Simulation summary

Calculations on Ir7 W1 (Fm3̄m) with r2SCAN yield a shear modulus of 243 GPa, a Young's modulus of 600 GPa, a Poisson ratio of 0.23, a density of 22.1 g/cm³, a hydrostatic bulk modulus of 377 GPa and a universal anisotropy index of 0.19.
With r2SCAN, we obtain for La2Rh3Au (R-3m) an electrons per atom (filled shells, La 5d) of 2.2, a band centre from the Fermi level (filled shells, La 5d) of -2.80 eV, an electrons per atom (filled shells, La 4f) of 0.2, a band centre from the Fermi level (filled shells, La 4f) of -1.97 eV, an electrons per atom (filled shells, Rh 4d) of 8.3 and a band centre from the Fermi level (filled shells, Rh 4d) of -2.28 eV.